Computed values

the first transition state in the aqueous oxidation of the Ge-Si bond of GeH(SiH3)F-SiH3 (a cluster model of SiGe) by peracetic acid (3 further explicit waters, etchant at 1 mol/L, multistep oxidation; at this point: Si-O forms and 3 H transfers) was studied in ωB97M-V/SMD//B3LYP-D4, where its Ge-Si Wiberg bond order (bond to the leaving group) equals 0.89, its q<sub>IAO</sub>(central Ge) equals 0.47 e and its IAO charge on the leaving Si equals 0.58 e.
TS2 of the aqueous GeF<sub>3</sub>-SiH<sub>3</sub> + H2O reaction (Ge–Si cleavage, cluster model of SiGe) (3 further explicit waters, in pure water, associative path; at this point: Ge-Si breaks and 2 H transfers) was studied in ωB97M-V/SMD//B3LYP-D4, where its Ge-Si Wiberg bond order (bond to the leaving group) equals 0.40, its q<sub>IAO</sub>(central Ge) equals 1.65 e and its IAO charge on the leaving Si equals 0.55 e.
Within ωB97M-V/SMD//B3LYP-D4, the second transition state in the aqueous oxidation of the Ge-Si bond of Ge(SiH3)(OH)2-SiH3 (a cluster model of SiGe) by H2O2 (4 further explicit waters, etchant at 1 mol/L, multistep oxidation; at this point: Ge-O forms, Ge-Si breaks, O-O breaks and 3 H transfers) is found to have a Ge-Si Wiberg bond order (bond to the leaving group) of 0.37, a q<sub>IAO</sub>(central Ge) of 0.65 e, an IAO charge on the leaving Si of 0.84 e and a Wiberg index of the developing Ge···O bond of 0.19.
the intermediate in the aqueous cleavage of the Ge-Si bond of GeH(SiH3)F-SiH3 (a cluster model of SiGe) by HF (3 further explicit waters, etchant at 1 mol/L, associative path; at this point: adduct) was studied in ωB97M-V/SMD//B3LYP-D4, where its Ge-Si Wiberg bond order (bond to the leaving group) equals 0.97, its q<sub>IAO</sub>(central Ge) equals 0.56 e and its IAO charge on the leaving Si equals 0.42 e.
Within ωB97M-V/SMD//B3LYP-D4, the second transition state in the aqueous oxidation of the Ge-Si bond of Ge(OSiH3)2(SiH3)-SiH3 (a cluster model of SiGe under its native oxide) by H2O2 (3 further explicit waters, etchant at 1 mol/L, multistep oxidation; at this point: Ge-O forms, O-O breaks and 2 H transfers) is found to have a Ge-Si Wiberg bond order (bond to the leaving group) of 0.18, a q<sub>IAO</sub>(central Ge) of 0.50 e, an IAO charge on the leaving Si of 0.93 e and a Wiberg index of the developing Ge···O bond of 0.07.
the first intermediate in the aqueous cleavage of the Ge-Si bond of GeH(OH)2-SiH3 (a cluster model of SiGe) by OH⁻ (3 further explicit waters, etchant at 1 mol/L, associative path; at this point: adduct) was studied in ωB97M-V/SMD//B3LYP-D4, where its Ge-Si Wiberg bond order (bond to the leaving group) equals 0.93, its q<sub>IAO</sub>(central Ge) equals 0.99 e and its IAO charge on the leaving Si equals 0.38 e.
Within ωB97M-V/SMD//B3LYP-D4, the first intermediate in the aqueous oxidation of the Ge-Si bond of Ge(OSiH3)3-SiH3 (a cluster model of SiGe under its native oxide) by H2O2 (3 further explicit waters, etchant at 1 mol/L, multistep oxidation; at this point: with the bond whole) is found to have a Ge-Si Wiberg bond order (bond to the leaving group) of 0.80, a q<sub>IAO</sub>(central Ge) of 1.21 e and an IAO charge on the leaving Si of 0.63 e.
Within ωB97M-V/SMD//B3LYP-D4, the second saddle point on the path by which F⁻ cleaves the Ge–Si bond of the SiGe model compound Ge(OH)<sub>2</sub>F-SiH<sub>3</sub> in water (3 further explicit waters, etchant at 1 mol/L, associative path; at this point: Ge-Si breaks) is found to have a Ge-Si Wiberg bond order (bond to the leaving group) of 0.11, a q<sub>IAO</sub>(central Ge) of 1.85 e and an IAO charge on the leaving Si of -0.25 e.
the first transition state in the aqueous oxidation of the Ge-Si bond of GeH(OH)2-SiH3 (a cluster model of SiGe) by H2O2 (3 further explicit waters, etchant at 1 mol/L, multistep oxidation; at this point: Si-O forms and 2 H transfers) was studied in ωB97M-V/SMD//B3LYP-D4, where its Ge-Si Wiberg bond order (bond to the leaving group) equals 0.89, its q<sub>IAO</sub>(central Ge) equals 0.92 e and its IAO charge on the leaving Si equals 0.58 e.
the transition state in the aqueous oxidation of the Ge-Si bond of GeH2(SiH3)-SiH3 (a cluster model of SiGe) by H2O2 with HCl (3 further explicit waters, etchant at 1 mol/L, its parts already together, one-step oxidation; at this point: Ge-O forms, Si-O forms, Ge-Si breaks, O-O breaks and H transfer) was studied in ωB97M-V/SMD//B3LYP-D4, where its Ge-Si Wiberg bond order (bond to the leaving group) equals 0.76, its q<sub>IAO</sub>(central Ge) equals 0.10 e, its IAO charge on the leaving Si equals 0.56 e and its Wiberg index of the developing Ge···O bond equals 0.16.
the transition state in the aqueous oxidation of the Ge-Si bond of GeH(GeH3)2-SiH3 (a cluster model of SiGe) by peracetic acid (3 further explicit waters, etchant at 1 mol/L, one-step oxidation; at this point: Ge-O forms, Si-O forms, Ge-Si breaks, O-O breaks and 4 H transfers) was studied in ωB97M-V/SMD//B3LYP-D4, where its Ge-Si Wiberg bond order (bond to the leaving group) equals 0.74, its q<sub>IAO</sub>(central Ge) equals -0.06 e, its IAO charge on the leaving Si equals 0.67 e and its Wiberg index of the developing Ge···O bond equals 0.14.
the second transition state in the aqueous cleavage of the Ge-Si bond of Ge(OSiH3)(SiH3)2-SiH3 (a cluster model of SiGe under its native oxide) by HF2⁻ (3 further explicit waters, etchant at 1 mol/L, associative path; at this point: Ge-F forms, Ge-Si breaks and 2 H transfers) was studied in ωB97M-V/SMD//B3LYP-D4, where its Ge-Si Wiberg bond order (bond to the leaving group) equals 0.11, its q<sub>IAO</sub>(central Ge) equals 0.84 e, its IAO charge on the leaving Si equals -0.26 e and its Wiberg index of the developing Ge···F bond equals 0.05.
intermediate 1 in the scission of the Ge-Si bond of SiGe (cluster model GeF<sub>3</sub>-SiH<sub>3</sub>) by the HF<sub>2</sub>⁻ anion in an aqueous medium (3 further explicit waters, etchant at 1 mol/L, associative path; at this point: adduct) was studied in ωB97M-V/SMD//B3LYP-D4, where its Ge-Si Wiberg bond order (bond to the leaving group) equals 0.91, its q<sub>IAO</sub>(central Ge) equals 1.47 e and its IAO charge on the leaving Si equals 0.42 e.
Within ωB97M-V/SMD//B3LYP-D4, intermediate 1 in the scission of the Ge-Si bond of SiGe (cluster model GeH(SiH<sub>3</sub>)(OH)-SiH<sub>3</sub>) by the OH⁻ anion in an aqueous medium (3 further explicit waters, etchant at 1 mol/L, associative path; at this point: adduct) is found to have a Ge-Si Wiberg bond order (bond to the leaving group) of 0.96, a q<sub>IAO</sub>(central Ge) of 0.50 e and an IAO charge on the leaving Si of 0.41 e.
Within ωB97M-V/SMD//B3LYP-D4, the second intermediate in the aqueous cleavage of the Ge-Si bond of Ge(SiH3)2(OH)-SiH3 (a cluster model of SiGe) by F⁻ (3 further explicit waters, etchant at 1 mol/L, associative path; at this point: with the bond broken and a new group on the center) is found to have a Ge-Si Wiberg bond order (bond to the leaving group) of 0.13, a q<sub>IAO</sub>(central Ge) of 0.85 e, an IAO charge on the leaving Si of -0.27 e and a Ge-F WBO (newly formed bond) of 0.52.
the third transition state in the aqueous cleavage of the Ge-Si bond of GeHF2-SiH3 (a cluster model of SiGe) by HF2⁻ (3 further explicit waters, etchant at 1 mol/L, associative path; at this point: Ge-Si breaks and H transfer) was studied in ωB97M-V/SMD//B3LYP-D4, where its Ge-Si Wiberg bond order (bond to the leaving group) equals 0.19, its q<sub>IAO</sub>(central Ge) equals 1.56 e and its IAO charge on the leaving Si equals -0.19 e.
the third transition state in the aqueous oxidation of the Ge-Si bond of Ge(SiH3)(OH)2-SiH3 (a cluster model of SiGe) by H2O2 with H3O⁺ (3 further explicit waters, etchant at 1 mol/L, its parts already together, multistep oxidation; at this point: Ge-O forms, O-O breaks and 2 H transfers) was studied in ωB97M-V/SMD//B3LYP-D4, where its Ge-Si Wiberg bond order (bond to the leaving group) equals 0.11, its q<sub>IAO</sub>(central Ge) equals 0.53 e, its IAO charge on the leaving Si equals 0.96 e and its Wiberg index of the developing Ge···O bond equals 0.38.
Within ωB97M-V/SMD//B3LYP-D4, the first transition state in the aqueous cleavage of the Ge-Si bond of Ge(SiH3)2F-SiH3 (a cluster model of SiGe) by OH⁻ (3 further explicit waters, etchant at 1 mol/L, associative path; at this point: Ge-O forms and 2 H transfers) is found to have a Ge-Si Wiberg bond order (bond to the leaving group) of 0.97, a q<sub>IAO</sub>(central Ge) of 0.37 e, an IAO charge on the leaving Si of 0.44 e and a Wiberg index of the developing Ge···O bond of 0.12.